Q: What does r2SCAN+rVV10 give for Mg$_{2}$Sn$_{7}$Te$_{10}$ (100) (P4/mmm, tetragonal)?
A: The surface energy γ is 0.34 J m⁻².

Q: What does r2SCAN give for the (310) face of hafnium silicate (HfSiO$_{4}$) (I4$_{1}$/amd, tetragonal)?
A: The surface energy γ is 1.40 J m⁻².